formula, system, functional, remark, result
Nb4N5 deposited on 4H-SiC(0001), -, r2SCAN, -, interface energy 0.47 J/m^2
interface between W(110) and Sn-terminated CaSnO3(010), -, r²SCAN+rVV10, the interface didn't stay intact; this method failed its lab check, work of separation (WoS) 3.23 J/m^2; adhesion energy Wad (capped at twice the metal's surface energy) 3.23 J/m^2; equilibrium wetting angle θeq 100 deg
In2Se3-oct/CdI2 van der Waals heterostructure, -, HSE06 with r²SCAN's spin-orbit shift, -, computed bandgap of CdI2 3.116 eV; computed bandgap of In2Se3-oct 1.504 eV
ScAu deposited on diamond(111), -, r²SCAN with HSE06 band edges, this method failed its lab check, electron barrier height 4.04 eV; hole barrier height 1.26 eV
PtSb(10-10) covered by LaGa2(10-11), -, r²SCAN+rVV10, -, work of interfacial separation 1.79 J/m^2; minimum interfacial distance 2.57 Å; work function of LaGa2 minus that of PtSb -1.01 eV
WO3(001) covered by Nb2AlC(0001), -, r²SCAN+rVV10, this method failed a lab check: work of separation, work of interfacial separation 2.78 J/m^2
"N in place of Si at the interface of SiO2 on Si(001), graded model", 1.69×10¹⁴ per cm², HSE06, another sort of site lies lower; a nearly equal site gives another shift; an idealized interface; this method failed its lab check, solute segregation energy ΔE_seg referenced to a bulk-like site in Si -1.17 eV; upward shift of the SiO2 band edges relative to silicon caused by the dopant -0.13 eV
TeO3(0001) covered by TaSi2(0001), -, r²SCAN+rVV10, -, minimum interfacial distance 1.62 Å
cubic LaAlO3(110) covered by NbIr(110), -, r²SCAN+rVV10, -, minimum interfacial distance 1.93 Å; interfacial dipole 0.75 eV
"BP(111)B/SiC(111)A [F-43m], coincidence cell 4", -, r²SCAN+rVV10 with dielectric-dependent hybrid r²SCAN band edges, not checked against measurements, valence band offset of BP with respect to SiC 1.39 eV; conduction band offset of BP with respect to SiC 0.79 eV
Sc2O3 on 1L-MoS2, -, dielectric-dependent PBE0, a learned potential made the glass; this method failed its lab check, computed insulator bandgap Eg 5.777 eV
Ti3Tc deposited on ZrO2, -, r²SCAN with HSE06 band edges, a learned potential made the glass; doubtful, hole barrier height 4.075 eV